Computed values

Crystal; Symmetry; Method; Remark; Alloy formation enthalpy from the Immm parent compounds Mg3Zn2 and Mg3Cd2 [meV per atom]
Mg6Zn3Cd; Cm; HSEsol; doubtful: the cell and its end members may not have kept one structure; 5.280